Computed values

Q: What does r²SCAN with HSE06 band edges give for a Li_Nb center in lithium orthoniobate [P2/c]?
A: The (3-/4-) level relative to the valence band maximum is 3.07 eV and the (3-/4-) level's depth below the conduction band minimum is 2.41 eV.

Task: estimate the r²SCAN with HSE06 band edges result for Co on Zn's site in Zn2SiO4 [I-42d].
Answer: (2+/+) level relative to the valence band maximum 0.41 eV, (2+/+) level's depth below the conduction band minimum 4.33 eV, (+/0) level relative to the valence band maximum 1.81 eV and (+/0) level's depth below the conduction band minimum 2.93 eV

Q: What does DFT-HSE06 give for O vacancy in rhombohedral LaGaO3 [R-3c]?
A: The (2+/+) level relative to the valence band maximum is 3.44 eV, the (2+/+) level's depth below the conduction band minimum is 2.03 eV, the (+/0) level relative to the valence band maximum is 3.45 eV, the (+/0) level's depth below the conduction band minimum is 2.02 eV, the (0/2-) level relative to the valence band maximum is 5.03 eV and the (0/2-) level's depth below the conduction band minimum is 0.44 eV.

Task: estimate the DFT-HSE06 result for As on Si's site in chalcopyrite ZnSiAs2 [I-42d].
Answer: (+/0) level relative to the valence band maximum 1.15 eV, (+/0) level's depth below the conduction band minimum 0.61 eV, (0/-) level relative to the valence band maximum 1.54 eV and (0/-) level's depth below the conduction band minimum 0.23 eV

Task: estimate the DFT-HSE06 result for a N_O center in palladium selenite [C2/m] (on the 4i (0.11, 0, 0.87) site).
Answer: (0/-) level relative to the valence band maximum 1.82 eV and (0/-) level's depth below the conduction band minimum 0.37 eV

Task: estimate the DD-RSH-CAM result for a Ti_La center in monoclinic lanthanum dititanate (crystallographic site 2a located at 0.35, 0.54, 0.89) (remark: further charges may be stable).
Answer: (+/0) level relative to the valence band maximum 3.73 eV and (+/0) level's depth below the conduction band minimum 2.01 eV

Q: What does DFT-HSE06 give for a V_Mg center in ordered Mg0.25Hg0.25Zn0.5Se [I-42m] (remark: further charges may be stable)?
A: The (2+/0) level relative to the valence band maximum is 0.43 eV, the (2+/0) level's depth below the conduction band minimum is 1.54 eV, the (0/2-) level relative to the valence band maximum is 0.97 eV and the (0/2-) level's depth below the conduction band minimum is 1.01 eV.

Task: estimate the DD-RSH-CAM result for a Bi_Ag center in AgBi3O2(PO4)2 [P1] (remark: further charges may be stable).
Answer: (2+/+) level relative to the valence band maximum 4.01 eV and (2+/+) level's depth below the conduction band minimum 1.05 eV